Simulation summary

At the LDA level, WMoSeTeS2 [P3m1] (remark: doubtful: it includes the strain energy of another functional's geometry) shows a ΔE<sub>mix</sub> vs. P3m1 WMoSeTe<sub>3</sub> and P3m1 WMoSeS<sub>3</sub> of 14.78 meV/atom.